Calculated properties

Formula; System; Functional; Remark; Result
gas-phase reaction SnH3(NiPr2) → SnH2 + HNiPr2; -; PBE0-D3(BJ); not checked against measurements; "ΔrH(298 K) 59.2 kJ mol⁻¹; ΔS of reaction at T = 298 K and p = 1 bar 164 J/(mol K)"
gas-phase reaction MoOF4 + Si(CH3)(OSiH3)3 → MoO(CH3)F3 + SiF(OSiH3)3; "second reactant: a molecular model of a methyl; surface modeled: a low-k organosilicate"; r²SCAN-D4//ωB97X-D3(BJ); not checked against measurements; reaction enthalpy ΔH_r (298 K) -16.3 kJ mol⁻¹